- Pd4Au (Immm): r2SCAN magnetisation 0.19 T, spin polarisation at Fermi level -70 %
- TiNbFe₂ (P4/mmm): r2SCAN magnetisation 0.29 T, spin polarisation at Fermi level 5 %
- Cs₂PdPu₃O₁₂ (C2/m): r2SCAN magnetisation 0.15 T
- Sr3Mn2GaO9 (P-3m1): r²SCAN+U magnetisation 0.48 T, spin polarisation at Fermi level -99 %
- ZnCrPuO₆ (P3̄1c): r2SCAN magnetisation 0.46 T
- RbNiPu₂S₄ (Cmcm): r2SCAN magnetisation 0.54 T, spin polarisation at Fermi level 100 %
- K₂Au₂USe₄ (C2/m): r²SCAN+rVV10 magnetisation 0.10 T
- Rb₃Pu₂TiSe₆ (C2/m): r²SCAN+rVV10 magnetisation 0.36 T